Calculated properties

compound  system  method  shortest bond length Hf-O [Å]  longest bond length Hf-O [Å]  bond length Hf-Cl [Å]
chlorinated monoclinic HfO2(-111), with 2.3 terminal Cl and 6.9 bridging Cl per nm²  surface Hf atom (bonded to 6 O and Cl; 2.9 Å below the surface's top heavy atom; one of 3 alike)  r2SCAN+rVV10  2.04  2.21  2.57